First-principles data

β-MoGe2 in I4/mmm by LDA → formation energy -0.3 eV/atom
tetragonal CoPt<sub>2</sub> in I4/mmm by MS-B86bl (remark: doubtful: it includes the strain energy of another functional's geometry) → formation energy -0.2 eV/atom
orthorhombic Ba<sub>2</sub>Zn<sub>4</sub>Si<sub>3</sub>Ge in Amm2 by MACE-MPA-0 (machine-learned potential) → formation energy -0.3 eV/atom
orthorhombic BaSrMgZnSi<sub>2</sub> in Pmm2, periodic 1/1 multilayer by PET-OMAD-S (machine-learned potential) → formation energy -0.4 eV/atom
tetragonal TiCd in P4/nmm by LDA (remark: doubtful: it includes the strain energy of another functional's geometry) → formation energy -0.1 eV/atom
D019 WIr<sub>3</sub> in P6<sub>3</sub>/mmc by r²SCAN → formation energy -0.4 eV/atom
tetragonal CrNi<sub>4</sub> in I4/m by MS0 (remark: doubtful: it includes the strain energy of another functional's geometry) → formation energy 0.1 eV/atom
hexagonal LuHBr<sub>2</sub> in P6<sub>3</sub>/mmc by vdW-DF-C09 (remark: doubtful: it includes the strain energy of another functional's geometry) → formation energy -1.9 eV/atom
monoclinic TlRbLi<sub>2</sub>TeSe in Pm, periodic 4/4 multilayer by r²SCAN (remark: doubtful: it includes the strain energy of another functional's geometry) → formation energy -1.1 eV/atom
orthorhombic Ga2Se3 in Imm2 by GGA-PBEsol → formation energy -0.6 eV/atom [observed: Ga2Se3 (phase not stated): formation enthalpy = -406 kJ/mol]
triclinic Li<sub>3</sub>AgH<sub>4</sub>Se<sub>2</sub>S<sub>2</sub> in P1, periodic 1/1 multilayer by HSE06 → formation energy -0.6 eV/atom
tetragonal Fe<sub>2</sub>Pt<sub>3</sub>Co in P4/mmm by r²SCAN → formation energy -0.3 eV/atom